{"formula": "amorphous Al2O3 with 7.2 OH per nm²", "case": "reaction C3H7Cl2OSi* + H* → C3H8Cl2OSi at a full inhibitor layer of trichloro(propyl)silane (bound by Si(nPr)Cl3 + H* → SiC3H7Cl2* + HCl; 2.7 per nm²), 1.11 nm² cell", "xc": "ωB97M-V//r2SCAN+rVV10", "remark": "r2SCAN+rVV10 missed its lab check on layers' densities and losses; one patch of a glass that a learned potential made; the slab has a lower form", "activation barrier [eV]": 0.80, "reaction energy (to the adsorbed products) [eV]": 0.75, "reaction energy (to the separated products) [eV]": 1.86, "desorption energy of the gaseous product [eV]": 1.12}